r²SCAN run on InGaZnO4 (amorphous, low density, 4.75 g/cm³), Zn atom (bonded to 4 O at 1.87 to 2.42 Å), defect-free, quenched sample 7 (remark: such values missed their lab check; a learned potential made the glass) finished: ⁶⁷Zn quadrupolar coupling constant C_Q = 47.6 MHz, quadrupole asymmetry parameter η = 0.50